First-principles data

At the DFT (r2SCAN) level, tetragonal NdCo2Ge2 in I4/mmm (remark: 4f moments left out) shows a volume dependence of the magnetic moment, ∂ln m/∂ln V of 2.54 and a bulk modulus (K) of 113 GPa.
According to DFT (r2SCAN), TaMnRuPt in #47 has a volume dependence of the magnetic moment, ∂ln m/∂ln V of 0.83 and a bulk modulus (K) of 225 GPa.
According to DFT (r2SCAN), Cr$_{2}$RhIr in #65 has a volume dependence of the magnetic moment, ∂ln m/∂ln V of 1.30 and a bulk modulus (K) of 206 GPa.
At the DFT (r2SCAN) level, Y$_{4}$FeZn in #15 shows a volume dependence of the magnetic moment, ∂ln m/∂ln V of 0.80 and a bulk modulus (K) of 46.2 GPa.
According to DFT (r2SCAN), W3CrB2 in Fmm2 has a volume dependence of the magnetic moment, ∂ln m/∂ln V of 4.91 and a bulk modulus (K) of 297 GPa.
At the DFT (r2SCAN) level, Co$_{3}$ZnAl$_{2}$ in #123 shows a volume dependence of the magnetic moment, ∂ln m/∂ln V of 11.6 and a bulk modulus (K) of 145 GPa.
According to r2SCAN+rVV10, La$_{3}$CTe in #11 has a volume dependence of the magnetic moment, ∂ln m/∂ln V of 1.48 and a bulk modulus (K) of 52.6 GPa.
According to DFT (r2SCAN), VPd$_{5}$Zn in #123 has a volume dependence of the magnetic moment, ∂ln m/∂ln V of 2.61 and a bulk modulus (K) of 150 GPa.